Computed values

Calculations on Pca2_1 Hf0.5Zr0.5O2:(Al,Gd) with 3.12% Al and 3.12% Gd on the cation sublattice and 1.56% charge-compensating V_O on the O sublattice (σ = 0, one Hf15Zr15AlGdO63 SQS supercell, coherent polarization reversal with polar/spacer layer exchange) with LDA (remark: not checked against measurements) yield a ΔE(reversed − initial), same dopant site occupancy of 23.7 meV per formula unit and a spontaneous polarisation along c, taken as half the switched charge of 49.6 μC/cm2.
With PBEsol, we obtain for polar orthorhombic (Pca21) Hf0.5Zr0.5O2 with Ca on 6.25% of the cation sites and Ta on 12.5% of the cation sites (stress-free, one quasi-random Hf13Zr13Ta4Ca2O64 cell, uniform polarization reversal with the polar and spacer layers swapping roles) (remark: not checked against measurements) a ΔE(reversed − initial), same dopant site occupancy of 4.0 meV per formula unit and a spontaneous polarisation along c, taken as half the switched charge of 53.7 μC/cm2.
Calculations on polar orthorhombic (Pca21) ZrO2 with Sc on 6.25% of the cation sites and V on 6.25% of the cation sites (stress-free, one quasi-random Zr28Sc2V2O64 cell, uniform polarization reversal through the tetragonal structure) with r²SCAN+rVV10 (remark: not checked against measurements) yield a ΔE(reversed − initial), same dopant site occupancy of 0.5 meV per formula unit and a spontaneous polarisation along c, taken as half the switched charge of 41.9 μC/cm2.
With r2SCAN, we obtain for polar orthorhombic (Pca21) HfO2 with Al on 12.5% of the cation sites and compensating vacancies on 3.12% of the O sites ((001) film at 0% biaxial strain, one quasi-random Hf28Al4O62 cell, uniform polarization reversal through the tetragonal structure) (remark: not checked against measurements; a more distorted form of the stress-free polar phase is lower; the tetragonal structure is distorted) a ΔE(reversed − initial), same dopant site occupancy of 10.0 meV per formula unit and a spontaneous polarisation along c, taken as half the switched charge of 30.6 μC/cm2.